slab model of the orthorhombic Pca21 HfO2 (101) surface (free-standing, 8 cation layers), polar axis: c, biaxial strain: -3%, adsorbates: none, face labels: by as-cut polarization; r2SCAN on r2SCAN+rVV10 geometries (remark: not checked against measurements; the film left that phase as it relaxed, and what it became depends on the search); (E_slab − N·E_bulk)/(2A), with E_bulk at the same strain as the slab 1.831 J/m^2; total energy minus that of the strain-free bulk P21/c structure 646.6 meV per cation; vacuum level (VL) offset of the +P face with respect to the −P face 0.00 eV